Crystal; Space group; Theory; Average hole effective mass (r2SCAN) [m₀]; DOS effective mass of electrons m_de [m₀]; Smallest principal value of the conduction-band effective mass tensor [m₀]; Electron effective mass in the heaviest direction [m₀]; Splitting between the lowest and next conduction bands at the conduction band minimum [eV]; Valence-band DOS effective mass [m₀]
Cd₂InAlS₄; I4̄2m; a calculation of effective masses (r2SCAN on HSE06's structure, without spin-orbit coupling); 0.66; 0.28; 0.25; 0.40; 1.10; 3.46